CoFe [Cmmm], (100) surface, slab thickness = 5.6 Å / GGA-PBE / electron work function 4.08 eV
Ni2GeSi [P21], (100) surface, slab thickness = 13.8 Å / DFT-LDA / N(E) within ~0.2 eV of E_F 0.400 states/eV per atom